Calculations on the reaction SiCl2(g) → SiCl2* (addition to dangling bonds; the Si atom bridges the two sites) at two neighbouring rebonded atoms at a step's foot (bare Si and bare Si) on stepped Si(001)-(2×1) with rebonded SB steps, H-terminated except at the reaction site (4.73 nm² cell) with r²SCAN+rVV10 yield a length of the shorter of the two new Si–Si bonds in the product of 2.40 Å and a Si–Si interatomic distance in the product geometry, longer of the two new bonds of 2.40 Å.
Calculations on the reaction SiH2(g) → SiH2* (addition to dangling bonds; the Si atom bridges the two sites) at an atom of a step's edge and a top atom bonded to it (bare Si and bare C) on otherwise H-covered 4H-SiC(000-1) with bilayer steps (2.62 nm² cell) with r²SCAN+rVV10 yield a d(Si-Si) of the new bond, product of 2.27 Å and a d_Si-C (new bond, final state) of 1.90 Å.